First-principles data

formula	space group	system	method	remark	result
C15 Al2Ca	-	-	DFT (PBEsol)	not checked against measurements	electron-phonon coupling constant λ 0.331; transport electron-phonon coupling constant λ_tr 0.322; logarithmic average phonon energy ω_log 24.0 meV
diamond cubic silicon	-	Te–vacancy pair, total magnetization (μB): 2 for q = 0, 1 for q = -1	DD-r²SCAN	the spin is unsure; such values missed their lab check	vertical photoionization energy (electron release from charge -1) 0.37 eV; vertical emission energy if radiative (hole capture at charge -1) 0.77 eV; vertical photoionization energy (hole release from charge 0) 1.13 eV
wurtzite AlN alloyed with Zn and Ti at 25% and 25% of the cation sites, respectively	-	cell relaxed to zero stress, single Al24Zn12Ti12N48 SQS, all units switched together via the layered hexagonal phase	HSE06 on r²SCAN+rVV10 geometries	not checked against measurements	switching barrier 118.8 meV per formula unit
rutile-phase TiO2 containing 1 Y and 1 P in place of Ti atoms per 8 formula units	-	most stable configuration found, cell and ions fully relaxed, P1 symmetry, ideal rutile axes (a ≤ b)	PBEsol on r²SCAN+rVV10 geometries	not checked against measurements	mean Born effective charge of Y along a 3.94 e; mean Born effective charge of Y along b 3.96 e; mean Born effective charge of Y along c 5.01 e; mean Born effective charge of Ti along a 5.24 e; mean Born effective charge of Ti along b 5.59 e; mean Born effective charge of Ti along c 6.41 e
a-InGaZnO4 (6.9 OH/nm²)	-	C atom (in C2H7InNO; bonded to 3 H and N; one of 2 alike) of the adsorbed product of the step O-In(NMe2)2* + H2O → O-In(NMe2)(OH)* + HNMe2 (earlier: In(NMe2)3 monomer binds at O-H and loses NMe2 as HNMe2), coverage 0.86 × 10¹⁴ cm⁻²	PBEsol ΔSCF on r²SCAN+rVV10 geometries	its lab check passed, but had no case like this; one small patch, and a learned potential made the glass; the surface is metastable, as it has a lower form; the product may have lower forms	core-level C 1s binding energy (from the vacuum level of the adsorbate-free surface, calibrated to one measured line) 290.67 eV
monoclinic HfO2	P21/c	interstitial Mo, charge -3, spin 1/2, about C1 symmetry, nucleus: Mo with 4 O at 2.10 to 2.23 Å and 6 Hf at 2.55 to 2.75 Å, part of the defect and with the most spin	hybrid DFT (HSE06)	not checked against measurements; this charge is never the stable one	quadrupole coupling eQVzz/h of ⁹⁵Mo -8.20 MHz; field-gradient asymmetry η 0.87
p(2×1)-O/Mo(110) (0.5 ML, threefold hollow)	-	C atom (in C2H8NSi; bonded to 3 H and N; one of 2 alike) of reacted SiH3(NMe2) (split into C2H8NSi (on Mo and O) and H (on Mo)), coverage 0.89 × 10¹⁴ cm⁻²	r²SCAN ΔSCF on r²SCAN+rVV10 geometries	its lab check passed, but had no case like this; other products may be lower	core-level C 1s binding energy (from the Fermi level, calibrated to one measured line) 285.79 eV
amorphous Ga2O3	-	Ga atom (bonded to 5 O; 3.72 Å from the defect) at interstitial H (charge -1; as H on metal; nearest metals Ga at 1.6 Å, Ga at 2.0 Å, Ga at 2.7 Å, Ga at 2.8 Å and Ga at 3.2 Å)	LAK on r²SCAN geometries	such values missed their lab check; a learned potential made the glass; usually not the lowest form at this charge	quadrupole coupling C_Q of ⁷¹Ga -9.2 MHz